Compound; Space group; System; Method; Result
AsGe2N4Tl; I-4; at p = 4 GPa; PET-OMat-S (machine-learned potential); volume 13.8 Å³ per atom
actinium nitride; P63mc; +0.75% biaxial strain parallel to (0001); r2SCAN; strain normal to the (0001) plane -1.314 %